First-principles data

Stillinger-Weber (force field) predicts that orthorhombic CdHg$_{3}$S$_{3}$Te [Pmn2$_{1}$, No. 31] has a transverse speed of sound in a polycrystal of 1.823 km/s and an elastic Debye temperature of 202.7 K. MS-PBEl predicts that monoclinic Nb$_{3}$WB$_{4}$ [Cm, No. 8] has a formation energy of -0.7 eV per atom.